DFT results

delafossite CuAlO2 (R-3m)
functional: r2SCAN+rVV10
formation energy from the elements: -2.33 eV atom⁻¹